Computed values

Calculations on PH3 on non-crystalline SiO2 with 2.1 O–SiMe3 and 2.1 OH per nm² (intact molecule, surface coverage 0.69 nm^-2) with r2SCAN+rVV10 (remark: one small patch, and a learned potential made the glass; the surface is metastable, as it has a lower form) yield a net Bader charge on the adsorbate of 0.02 e and a vacuum level shift on adsorption of 0.04 eV. Calculations on a surface W atom (bonded to 10 W, and to O of the adsorbate; level with the adsorbate-free surface's top heavy atom; one of 3 alike) beside adsorbed atomic O on bare W(110) surface (coverage 0.88 × 10¹⁴ cm⁻²) with r2SCAN+rVV10 yield a shortest bond length W-W of 2.71 Å, a longest bond length W-W of 3.16 Å and a bond length W-O (to the adsorbate) of 2.06 Å. Calculations on H at an interstitial site in low-density amorphous InGaZnO4, ρ = 5.24 g cm⁻³ (+1 charge, hydroxyl H on an O linked to Zn at 1.91, 1.95 Å, next O at 2.33 Å from H) with r²SCAN (remark: a learned potential made the glass; this method's wavenumbers just missed their lab check) yield a harmonic O-H stretch wavenumber of 3688 cm-1, a O-H bond length of 0.968 Å and a Bader charge of H of 0.60 e. Calculations on a freestanding (111)-oriented monoclinic HfO2 (P21/c) thin film with a thickness of 5 cation layers (H2O coverage of 3 per 49 Å² on each side) with r2SCAN+rVV10 (remark: not checked against measurements) yield a mean bond length of O bound to 3 cations (at the surface) of 2.11 Å, a mean Bader charge of O bound to 3 cations (at the surface) of -1.31 e, a mean bond length of O bound to 4 cations (at the surface) of 2.17 Å, a mean Bader charge of O bound to 4 cations (at the surface) of -1.35 e, a mean bond length of OH bound to 1 cation (at the surface) of 2.09 Å and a mean Bader charge of OH bound to 1 cation (at the surface) of -0.68 e. Calculations on randomly distributed C interstitials in cubic Rh (No. 225) (c = 12.0/100 per lattice site, no phonons, direction-averaged) with PBEsol + Kubo-Greenwood (remark: not checked against measurements) yield a residual resistivity of 18.2 μΩ cm and a residual resistivity per defect concentration of 1.5 μΩ cm per % of sites. With r2SCAN+rVV10, we obtain for antipolar orthorhombic (Pbca) HfO2 with Ti on 25% of the cation sites (stress-free, one quasi-random Hf24Ti8O64 cell) an effective coordination number of Ti of 6.5, a mean bond length of Ti of 2.038 Å, an effective coordination number of Hf of 6.8, a mean bond length of Hf of 2.123 Å, an effective coordination number of O of 3.4 and a mean bond length of O of 2.096 Å. With scalar-relativistic r2SCAN, we obtain for an isolated pair of neutral Ar and W atoms (lowest electronic state found, relative to the separate atoms) (remark: not checked against measurements) an interaction energy (0.3 Å apart) of 7718.1 eV, an interaction energy (0.35 Å apart) of 5158.0 eV, an interaction energy (0.4 Å apart) of 3560.8 eV, an interaction energy (0.45 Å apart) of 2502.0 eV, an interaction energy (0.5 Å apart) of 1794.2 eV and an interaction energy (0.6 Å apart) of 990.0 eV. With r2SCAN + transition-state theory, we obtain for an O vacancy in amorphous In-Ga-Zn oxide (In:Ga:Zn = 2:3:1) (174-atom sample no. 7) (remark: a learned potential made the glass; not checked against measurements; a lower path may be missing) a log10 of the defect's diffusivity in cm²/s (at 100 °C, Fermi level at the conduction band minimum, with trapping at charge 0) of -21.0, a log10 of the defect's diffusivity in cm²/s (at 200 °C, Fermi level at the conduction band minimum, with trapping at charge 0) of -16.8, a log10 of the defect's diffusivity in cm²/s (at 300 °C, Fermi level at the conduction band minimum, with trapping at charge 0) of -14.1 and a log10 of the defect's diffusivity in cm²/s (at 400 °C, Fermi level at the conduction band minimum, with trapping at charge 0) of -12.2. With r2SCAN+rVV10, we obtain for one In atom on free-standing monolayer 1T-HfS2 with one S vacancy in the upper face (where it lands from below) a Bader charge of In of 0.73 e, a Hirshfeld moment of In of 0.00 μB, a net spin moment of 1 μB and a shortest In-S distance of 2.88 Å. Calculations on O incorporated on the N sublattice complexed with Ge incorporated on the Ga sublattice in hexagonal GaN (minimum-energy configuration at every charge state) with HSE06 (remark: the pair may not be bound; not checked against measurements) yield a lowest principal value of the elastic dipole (positive if it expands the crystal) (charge +2, Fermi level at the valence band top) of -2.0 eV, a middle principal value of the elastic dipole (positive if it expands the crystal) (charge +2, Fermi level at the valence band top) of 3.4 eV and a highest principal value of the elastic dipole (positive if it expands the crystal) (charge +2, Fermi level at the valence band top) of 3.4 eV. With r2SCAN+rVV10, we obtain for Bi(OtBu)3 adsorbed on hydroxylated α-Al2O3(0001), with 15.3 bridging OH per nm² (intact molecule, surface coverage 0.73 nm^-2) a net Bader charge on the adsorbate of 0.00 e and a vacuum level shift on adsorption of 0.63 eV. With r²SCAN, we obtain for Ti solute at the Σ5(310)[001] STGB in bcc Mo (X_Mo substitutional at the GB, distance to GB plane 2.1 Å, one X atom per 0.78 nm²) (remark: this method missed its lab check) a segregation energy from a substitutional site in bulk Mo (negative if bound) of 0.24 eV. With rev-vdW-DF2//r2SCAN+rVV10, we obtain for the reaction O(surface) + 1/2 S2(g) → S(surface) + 1/2 O2(g) on rearranged form of bare β-Ga2O3(010), after replacing 2.9 O per nm² by S (1.37 nm² cell) (remark: not checked against measurements) a mean reaction energy (from zero up to this coverage) of 0.46 eV. Calculations on V- and N-doped o-HfO2 (Pca2₁), V on 6.25% of cation sites and N on 3.12% of anion sites (relaxed lattice parameters and positions (zero stress), one Hf30V2O62N2 SQS, no configurational averaging) with HSE06 (remark: not checked against measurements) yield a calculated band gap (counting any defect levels) of 3.88 eV. With HSE06 on r2SCAN geometries, we obtain for an O atom (neighbours Ga at 1.83 Å (which has 3 O), Zn at 1.93 Å (4 O), Zn at 1.99 Å (5 O); 2.6 Å from the defect) at an O vacancy holding one H (charge -1; as H on metal; the missing O was bonded to 2 In and 1 Ga; nearest metals In at 1.9 Å, Ga at 2.1 Å, In at 2.3 Å, Zn at 2.7 Å and Zn at 3.2 Å) in a-InGaZnO (In:Ga:Zn = 2:1:1) (remark: such values missed their lab check; a learned potential made the glass; it may ionize in a larger cell; metals trap two of the electrons, and in HSE06 such forms are almost never as stable as charge +1; the sign means little, as η is near 1) a quadrupole coupling C_Q of ¹⁷O of 3.74 MHz and a field-gradient asymmetry η of 0.95. Calculations on the aqueous conversion of [Pb(C2H4O7P2)(H2O)]²⁻ (distorted pyramidal, with the ion at the apex, singlet, ligand bound by 3 phosphoryl O, protonated at alcohol O) to [Pb(C2H4O7P2)(H2O)2]²⁻ (seesaw, singlet, ligand bound by 2 phosphoryl O, protonated at alcohol O) (balanced by liquid water; ligand, in any protonation state: 1-hydroxyethane-1,1-diphosphonate) with LC-ωPBE-D3(BJ)/SMD//B3LYP-D4 with no outer waters (remark: not checked against measurements) yield a standard Gibbs energy change at 25 °C of 11.2 kJ/mol.